Calculated properties

When trigonal Mg2Ga2S5 [P-3m1, #164] is calculated with r2SCAN + spin-orbit coupling, the Seebeck coefficient along a at zero doping and T = 900 K is -765 μV/K and the intrinsic Seebeck coefficient along the c axis at 900 K is -1034 μV/K.
When the 193Ir Mössbauer spectrum of Y5IrPd2 [Pbam] is calculated with DFT-r2SCAN, the quadrupolar splitting for Ir is -3.97 mm/s, the electric field gradient Vzz at Ir is -25.6 ×10²¹ V/m² and the ηQ(Ir) is 0.18.
We ran r2SCAN + spin-orbit coupling on p-type transport in 14H-SiC [P3m1, #156] and found that its Seebeck coefficient (1e+18 cm⁻³ doping, 900 K) is 750 μV/K, its Seebeck coefficient (1e+19 cm⁻³ doping, 900 K) is 552 μV/K, its Seebeck coefficient (1e+20 cm⁻³ doping, 900 K) is 355 μV/K and its Seebeck coefficient (1e+21 cm⁻³ doping, 900 K) is 171 μV/K.
We ran DFT-r2SCAN on orthorhombic Y5Ta2C7 [Cmmm, #65] and found that its computed band gap including spin-orbit coupling is 0.00 eV.
We ran HSE06 + spin-orbit coupling on holes in ZnV2O2F8 [P-1] (remark: The holes are so heavy that they may hop rather than move in bands, which the calculation assumes) and found that its Seebeck coefficient (1e+18 cm⁻³ doping, 300 K) is 815 μV/K, its Seebeck coefficient (1e+19 cm⁻³ doping, 300 K) is 617 μV/K, its Seebeck coefficient (1e+20 cm⁻³ doping, 300 K) is 418 μV/K and its Seebeck coefficient (1e+21 cm⁻³ doping, 300 K) is 222 μV/K.
When tetragonal Ni5SbP [P4/mmm, #123] is calculated with DFT-r2SCAN (remark: metallic, and in good metals electrons carry most of the heat), the longitudinal speed of sound is 5.68 km/s, the shear sound velocity is 2.76 km/s, the vm is 3.10 km/s, the Debye temperature is 402 K and the lower limit of lattice thermal conductivity is 1.2 W/m-K.
When cubic Ca3Ni6Si2 [Im-3m, #229] is calculated with DFT-r2SCAN, the Drude plasma energy ħΩ_p is 2.51 eV, the RMS Fermi velocity is 2.86 ×10⁵ m/s and the bulk resistivity × electron mean free path is 24.2 ×10⁻¹⁶ Ω m².
When a tellurium-on-bismuth antisite (Te_Bi) in monoclinic BiSb7Te12 [C2/m, #12] is calculated with DFT-HSE06 (remark: further charges may be stable), the transition level (−/+) above Ev is 0.23 eV and the transition level (−/+) below Ec is 0.26 eV.
We ran DFT-r2SCAN on the 197Au Mössbauer spectrum of ZrRhAuZn [I-4m2] and found that its quadrupolar splitting for Au is -0.33 mm/s, its electric field gradient Vzz at Au is -3.09 ×10²¹ V/m² and its ηQ(Au) is 0.00.
We ran DFT-r2SCAN on orthorhombic Ba3Ag [Immm, #71] and found that its electric field gradient Vzz at Ag is -8.95 ×10²¹ V/m² and its ηQ(Ag) is 0.24.
We ran r2SCAN+rVV10 with HSE06 band edges on the zinc(10-10)–monolayer bismuth oxychloride interface (remark: this method failed a lab check: a barrier's change between two contacts, against spectra) and found that its Schottky barrier to the conduction band is -0.331 eV.
When substitutional manganese on the gallium site (Mn_Ga) in chalcopyrite AgGaTe2 (growth conditions giving the lowest defect formation energy) is calculated with r2SCAN+rVV10 with HSE06 band edges (remark: further charges may be stable), the defect formation energy at mid-gap is 0.13 eV.
When Sr5AgZn2 [I4/mcm] is calculated with DFT-r2SCAN, the magnetization M is 0.00 μB per atom.
We ran r2SCAN+rVV10 on rhombohedral SrHgI2 [R-3m, #166] and found that its size of the Hg NMR quadrupolar coupling CQ is 10.2 MHz and its highest zero-field quadrupole resonance frequency of the Hg nuclei is 5.12 MHz.
When orthorhombic Ti6Fe5Co [Cmmm, #65] is calculated with r2SCAN + spin-orbit coupling, the magnetocrystalline anisotropy K is 0.012 MJ/m³ and the magnetic anisotropy energy (MAE) is 0.0030 meV per magnetic atom.
We ran r2SCAN+rVV10 on trigonal CsHgRhCl6 [P312, #149] and found that its size of the Hg NMR quadrupolar coupling CQ is 81.3 MHz and its highest zero-field quadrupole resonance frequency of the Hg nuclei is 40.7 MHz.
When tetragonal Ni5PtSn2 [I4/mmm, #139] is calculated with DFT-r2SCAN, the electric field gradient Vzz at Pt is -21.4 ×10²¹ V/m², the ηQ(Pt) is 0.00 and the ηQ(Sn) is 0.05.
We ran r2SCAN + spin-orbit coupling on tetragonal Y3Co2Cu [P4/mmm, #123] and found that its magnetocrystalline anisotropy K is -0.071 MJ/m³ and its magnetic anisotropy energy (MAE) is -0.027 meV per magnetic atom.
We ran r2SCAN+rVV10 on monoclinic PuS3 [P2_1/m, #11] and found that its depth of the opposite-spin VBM below the overall VBM is 0.66 eV and its spin splitting between the conduction band edges is 1.23 eV.
When CB electrons in hexagonal K5AuP2 [P6_3/mmc, #194] is calculated with r2SCAN + spin-orbit coupling (remark: The undoped crystal's own electrons and holes change the coefficient by 10 μV/K or more up to 10¹⁸ per cm³ at 900 K, and the second set's often at heavier doping and lower temperature too. Those values hang on the gap, and on giving electrons and holes the same relaxation time. r2SCAN usually makes a gap too narrow. HSE06 gives these bands a gap of 1.23 eV), the Seebeck coefficient (1e+20 cm⁻³ doping, 300 K) is -50 μV/K.
When orthorhombic BaPt3Al5 [Cmcm, #63] is calculated with DFT-r2SCAN, the ηQ(Ba) is 0.46.
When TeS [P1] (at 300 K) is calculated with r2SCAN+rVV10, the cubic-to-harmonic force ratio in percent at classical thermal displacements is 20, the % of heat-carrying phonon scattering from 4ph processes is 8 and the tunnelling contribution as a percentage of thermal conductivity is 5.
We ran r2SCAN + spin-orbit coupling on Ti4MnRh [P4/mmm] and found that its orbital moment per Mn atom (M ∥ c) is 0.013 μB and its orbital moment μL of Mn for spins parallel to the a axis is 0.012 μB.
We ran r2SCAN+rVV10 on HgCd2Te2Se [Cmc21] and found that its Hg RMS displacement per axis at 298 K is 0.196 Å, its Cd RMS displacement per axis at 298 K is 0.163 Å, its Te RMS displacement per axis at 298 K is 0.142 Å and its Se RMS displacement per axis at 298 K is 0.143 Å.